Compound; Space group; System; Theory; Calculated band gap [eV]; expt.
HgGa2S4; C2, monoclinic; -; GGA-PBEsol; 1.62; HgGa2S4 (defect chalcopyrite, I-4): band gap 2.84 eV (298 K)
alpha-quartz GeO2; -; -; HSE; 5.09; band gap 6.6 eV (hexagonal, quartz type)
Ba3SrNb2O9; P63/mmc, hexagonal; -1.5% (0001) biaxial strain; r²SCAN; 3.99; -
WSn3S3Se5; P3m1, trigonal; -; rev-vdW-DF2; 0.00; -
Ni3PdSi4; Pm, monoclinic; -; GGA-PBE; 0.00; -
KAgNiP2; I-4m2, tetragonal; -; GGA-PBEsol; 0.00; -
ordered Sc0.5In0.5N; R-3m, rhombohedral; -; GW (G0W0 from PBE); 2.64; -
ZrSi2N4; Pm, monoclinic; -; GLLB-SC; 4.06; -